An F atom (in C4F6; bonded to C; F-C 1.31 Å; one of 3 alike) of reacted hexafluorobutadiene (turned into C5H3F6 (with CH3 from the slab, on Si)) on CH3-terminated α-cristobalite SiO2(101) (4.9 Si-CH3/nm²) (at a coverage of 0.61/nm²) was studied in r2SCAN ΔSCF on r2SCAN+rVV10 geometries (remark: its lab check passed, but had no case like this; other products may be lower), where its F 1s core ionization energy (relative to the vacuum level of the surface with no adsorbate, calibrated using one experimental peak) equals 693.37 eV.
An O atom (bonded to 2 In and 2 Ga; 3.92 Å from the defect) at interstitial H (charge -1; as a hydroxyl; nearest metals Ga at 2.4 Å, In at 2.5 Å, In at 2.8 Å, In at 3.2 Å and Zn at 3.3 Å) in a-InGaZnO4 obtained at a quenching rate of 3 K ps⁻¹ was studied in LAK on r2SCAN geometries (remark: such values missed their lab check; a learned potential made the glass; it may ionize in a larger cell; metals trap two of the electrons, and in HSE06 such forms are almost never as stable as charge +1; includes a lasting rearrangement of the glass; the sign means little, as η is near 1), where its C_Q(¹⁷O) equals 1.99 MHz.
O on N's site in β-Si3N4 (P63/m) (2c (on the threefold axis) N site, charge -1, no free-carrier scattering, 1e20 defects/cm³) was studied in r2SCAN + T-matrix and Boltzmann transport (remark: this method missed its lab check on dopants that give free carriers; the defect's scattering is probably a little low; this method makes the pure crystal's conductivity far too high), where its lattice thermal conductivity perpendicular to the c axis at 300 K equals 85.8 W m-1 K-1 and its lattice contribution to the thermal conductivity in the c direction at 300 K equals 169 W m-1 K-1.
Within ωB97X-D3(BJ), the reactant complex of the gas-phase ligand exchange Si(CH3)3(N(CH3)2) + SiH2Cl2 → SiCl(CH3)2(N(CH3)2) + SiH2ClCH3 (spin multiplicity 1) is found to have a scissile Si–C bond distance of 1.86 Å, a MBO(Si–C) for the bond broken during the reaction of 1.19, a scissile Si–Cl bond distance of 2.07 Å, a MBO(Si–Cl) for the bond broken during the reaction of 1.07, a Si-Cl internuclear distance for the bond formed in going from reactants to products of 3.50 Å and a Mayer bond order of the Si–Cl bond formed in the reaction of 0.03.
the first intermediate in the aqueous cleavage of the Si-O bond of Si(CH3)(OH)2-OSiH3 (a cluster model of a low-k organosilicate) by HF with H3PO4 (3 further explicit waters, etchant at 1 mol/L, its parts already together, associative path; at this point: adduct) was studied in B3LYP-D4/C-PCM, where its Si-O bond distance (bond to the leaving group) equals 1.792 Å, its Si–F distance to the incoming group equals 1.803 Å and its angle θ between the newly formed bond and the bond to the leaving group (LG) equals 173 °.
an As atom with a dangling bond and two back bonds to Ga near the boundary between Al2O3 and As-terminated (001) GaAs (0.7 Å below the upper Al2O3/As-terminated GaAs(001) interface (interface 1), in the GaAs) was studied in TASK (remark: one site in one model; shallow levels aren't counted), where its preferred charge state in the p-type limit (Fermi level at the GaAs VBM) equals 1 e and its q (EF at GaAs CBM) equals -1 e.
Within HSE06 + transition-state theory with r2SCAN prefactors, H interstitial in amorphous Ga-Zn-O (Ga:Zn = 5:1) (174-atom model no. 6) (remark: a learned potential made the glass; the activation energy is too high, to judge by measurements) is found to have a log₁₀ D_eff (cm² s⁻¹) at 100 °C, accounting for trapping in charge state -1, with the Fermi level at the conduction-band minimum of -25.3, a log₁₀ D_eff (cm² s⁻¹) at 200 °C, accounting for trapping in charge state -1, with the Fermi level at the conduction-band minimum of -20.0, a log₁₀ D_eff (cm² s⁻¹) at 300 °C, accounting for trapping in charge state -1, with the Fermi level at the conduction-band minimum of -16.5 and a log₁₀ D_eff (cm² s⁻¹) at 400 °C, accounting for trapping in charge state -1, with the Fermi level at the conduction-band minimum of -14.0.
Within r2SCAN, an O atom (bonded to 3 Ga at 1.87 to 1.94 Å) in amorphous-phase Ga2O3 (no defects, quench #3) (remark: such values missed their lab check; a learned potential made the glass) is found to have a C_Q(¹⁷O) of 6.67 MHz and a η (EFG) of 0.10.